When Ga2CdCl4 (#55) is calculated with r2SCAN+rVV10, the electric field gradient (EFG) Vzz at cadmium nuclei is 2.90 ×10²¹ V/m², the (Vxx − Vyy)/Vzz at the Cd site is 0.90, the electric field gradient (EFG) Vzz at gallium nuclei is -1.91 ×10²¹ V/m², the (Vxx − Vyy)/Vzz at the Ga site is 0.09, the magnitude of the Ga quadrupole coupling constant is 7.88 MHz and the maximum gallium nuclear quadrupole resonance (NQR) frequency is 3.94 MHz.

When Y4NSeS2 (#10) is calculated with r²SCAN, the resistivity–mean free path product along the worst axis is 34.7 ×10⁻¹⁶ Ω m².

When Ru5PtGa6 (Immm) is calculated with r²SCAN, the average volume of ruthenium atoms by Bader partitioning is 16.2 Å^3, the average volume of platinum atoms by Bader partitioning is 18.4 Å^3 and the average volume of gallium atoms by Bader partitioning is 10.7 Å^3.

When Cu2Mg2CaGe2 (#166) is calculated with r²SCAN (remark: metallic, and in good metals electrons carry most of the heat), the ratio of bulk modulus to shear modulus is 1.39, the longitudinal sound velocity is 5.27 km/s, the shear sound velocity is 3.19 km/s, the vm is 3.53 km/s, the characteristic Debye temperature Θ is 397 K and the lower limit of lattice thermal conductivity is 0.93 W/m-K.

When Ni3Nb2B2 (#65) is calculated with r²SCAN, the CIE 1976 lightness is 80, the CIELAB a* (+ red, − green) is 0.00, the CIELAB b* is 3 and the C* value in CIELAB color space is 3.

We ran r²SCAN on Zn4Ta3 (#139) and found that its NN Zn–Zn separation is 2.62 Å and its Ta–Zn nearest-neighbor distance is 2.81 Å.

When Zn15Ag2Zr2 (#166) is calculated with r²SCAN, the heat of formation is -0.2 eV atom⁻¹.

We ran r2SCAN+rVV10 on Bi4Ir (#88) and found that its Ir–Bi nearest-neighbor distance is 2.87 Å.